First-principles data

| crystal | space group | theory | result |
|---|---|---|---|
| La2TiPd3Ge4 | P-4m2 | r²SCAN | n(Pd 4d) per atom summed over filled states 9.2; Pd 4d-band center vs. EF (occupied states) -3.57 eV; n(Ge 4s) per atom summed over filled states 1.4; Ge 4s-band center vs. EF (occupied states) -8.63 eV; n(Ge 4p) per atom summed over filled states 2.9; Ge 4p-band center vs. EF (occupied states) -2.83 eV |
| Ca8In2Bi | C2/m | r²SCAN | n(Bi 6p) per atom summed over filled states 4.8; Bi 6p-band center vs. EF (occupied states) -2.83 eV |
| CaIrIn3Ga | Pmma | r²SCAN | n(Ga 4s) per atom summed over filled states 1.2; Ga 4s-band center vs. EF (occupied states) -6.16 eV; n(Ga 4p) per atom summed over filled states 2.2; Ga 4p-band center vs. EF (occupied states) -3.23 eV |
| Ba4AsPCl2 | P2/m | r²SCAN+rVV10 | n(P 3p) per atom summed over filled states 5.0; band center ε_3p − E_VBM of occupied P states -0.41 eV; n(Cl 3p) per atom summed over filled states 5.8; band center ε_3p − E_VBM of occupied Cl states -4.67 eV |
| CaLaTiO4 | Aem2 | r²SCAN+U | n(O 2p) per atom summed over filled states 5.0; band center ε_2p − E_VBM of occupied O states -4.98 eV |
| V2O3F3 | P1 | r²SCAN+U | n(V 3d) per atom summed over filled states 2.8; band center ε_3d − E_VBM of occupied V states -4.00 eV; n(O 2p) per atom summed over filled states 4.6; band center ε_2p − E_VBM of occupied O states -3.37 eV; n(F 2p) per atom summed over filled states 5.6; band center ε_2p − E_VBM of occupied F states -4.41 eV |
| ScNb2C2 | C2/c | r²SCAN | n(Sc 3d) per atom summed over filled states 1.8; Sc 3d-band center vs. EF (occupied states) -2.44 eV; n(Nb 4d) per atom summed over filled states 4.0; Nb 4d-band center vs. EF (occupied states) -2.95 eV; n(C 2p) per atom summed over filled states 3.3; C 2p-band center vs. EF (occupied states) -3.66 eV |
| Sc5CoNi4 | P4/mmm | r²SCAN | n(Sc 3d) per atom summed over filled states 2.0; Sc 3d-band center vs. EF (occupied states) -2.14 eV; n(Co 3d) per atom summed over filled states 7.9; Co 3d-band center vs. EF (occupied states) -1.94 eV; n(Ni 3d) per atom summed over filled states 8.9; Ni 3d-band center vs. EF (occupied states) -2.12 eV |
| Sr2Mg5Ag4 | Immm | r²SCAN | n(Ag 4d) per atom summed over filled states 9.9; Ag 4d-band center vs. EF (occupied states) -5.07 eV |
| LaIrPH | P4/nmm | r²SCAN | n(P 3p) per atom summed over filled states 3.4; P 3p-band center vs. EF (occupied states) -5.23 eV; n(H 1s) per atom summed over filled states 1.2; H 1s-band center vs. EF (occupied states) -4.30 eV |
| LaPd4S2 | P42/mnm | r²SCAN | n(La 5d) per atom summed over filled states 2.0; La 5d-band center vs. EF (occupied states) -3.63 eV; n(La 4f) per atom summed over filled states 0.2; La 4f-band center vs. EF (occupied states) -2.07 eV; n(Pd 4d) per atom summed over filled states 9.3; Pd 4d-band center vs. EF (occupied states) -2.82 eV |
| BaMnS3 | C2/c | r²SCAN | n(Ba 5p) per atom summed over filled states 6.0; band center ε_5p − E_VBM of occupied Ba states -12.70 eV; n(Mn 3d) per atom summed over filled states 5.3; band center ε_3d − E_VBM of occupied Mn states -3.45 eV; n(S 3p) per atom summed over filled states 4.9; band center ε_3p − E_VBM of occupied S states -2.59 eV |
| EuAu2Ge2 | I4/mmm | r²SCAN | n(Ge 4s) per atom summed over filled states 1.4; Ge 4s-band center vs. EF (occupied states) -9.00 eV; n(Ge 4p) per atom summed over filled states 3.0; Ge 4p-band center vs. EF (occupied states) -3.62 eV |
| Co4PdGa5 | P4/mmm | r²SCAN | n(Co 3d) per atom summed over filled states 8.0; Co 3d-band center vs. EF (occupied states) -1.85 eV; n(Pd 4d) per atom summed over filled states 9.3; Pd 4d-band center vs. EF (occupied states) -3.88 eV; n(Ga 4s) per atom summed over filled states 1.0; Ga 4s-band center vs. EF (occupied states) -7.84 eV |
| Ba5Hg | C2/m | r²SCAN | n(Ba 5p) per atom summed over filled states 6.0; Ba 5p-band center vs. EF (occupied states) -14.65 eV; n(Hg 5d) per atom summed over filled states 10; Hg 5d-band center vs. EF (occupied states) -7.35 eV |
| x-Ca2SiO4 | P21/c | r²SCAN | n(Si 3p) per atom summed over filled states 0.9; band center ε_3p − E_VBM of occupied Si states -3.33 eV; n(O 2p) per atom summed over filled states 5.3; band center ε_2p − E_VBM of occupied O states -1.77 eV |